First-principles data

BiO3Sc (space group Pnma); r2SCAN; ⟨q_Bader⟩(Bi) 1.91 e; ⟨q_Bader⟩(Sc) 2.10 e; ⟨q_Bader⟩(O) -1.34 e
Co2TaZr (space group Amm2); r2SCAN; ⟨q_Bader⟩(Zr) 1.44 e; ⟨q_Bader⟩(Ta) 0.96 e; ⟨q_Bader⟩(Co) -1.20 e
B4Ir3Y (space group P63/m); r2SCAN; ⟨q_Bader⟩(Y) 1.76 e; ⟨q_Bader⟩(Ir) -0.59 e; ⟨q_Bader⟩(B) 0.00 e
MgTeO3 (space group Pnma); r2SCAN; ⟨q_Bader⟩(Mg) 1.77 e; ⟨q_Bader⟩(Te) 2.35 e; ⟨q_Bader⟩(O) -1.37 e
Ba2Hf3S8 (space group C2/m); r2SCAN+rVV10; ⟨q_Bader⟩(Ba) 1.53 e; ⟨q_Bader⟩(Hf) 2.27 e; ⟨q_Bader⟩(S) -1.23 e
Ru2Sc7Te2 (space group Imm2); r2SCAN; ⟨q_Bader⟩(Sc) 1.36 e; ⟨q_Bader⟩(Ru) -3.15 e; ⟨q_Bader⟩(Te) -1.63 e
Ni7Sn3 (space group C2/m); r2SCAN; ⟨q_Bader⟩(Ni) -0.20 e; ⟨q_Bader⟩(Sn) 0.48 e
HfPdZn11 (space group C2/m); r2SCAN; ⟨q_Bader⟩(Hf) 1.50 e; ⟨q_Bader⟩(Pd) -0.87 e; ⟨q_Bader⟩(Zn) -0.06 e
InPd2Sn (space group Imma); r2SCAN; ⟨q_Bader⟩(Pd) -0.54 e; ⟨q_Bader⟩(In) 0.58 e; ⟨q_Bader⟩(Sn) 0.51 e
CrMoO4 (space group I41md); r2SCAN+U; ⟨q_Bader⟩(Cr) 1.94 e; ⟨q_Bader⟩(Mo) 2.64 e; ⟨q_Bader⟩(O) -1.15 e
Ac2CdO8Os (space group P-1); r2SCAN; ⟨q_Bader⟩(Cd) 1.22 e; ⟨q_Bader⟩(Ac) 2.35 e; ⟨q_Bader⟩(Os) 2.91 e; ⟨q_Bader⟩(O) -1.10 e
Eu2VSbO7 (space group Ima2); r2SCAN; ⟨q_Bader⟩(Eu) 1.94 e; ⟨q_Bader⟩(V) 2.16 e; ⟨q_Bader⟩(Sb) 3.06 e; ⟨q_Bader⟩(O) -1.30 e